We ran rev-vdW-DF2 on rock-salt nickel monohydride and found that its nearest-neighbour H-H distance is 2.621 Å, its shortest H-Ni interatomic distance is 1.854 Å and its nearest-neighbour Ni-Ni distance is 2.621 Å.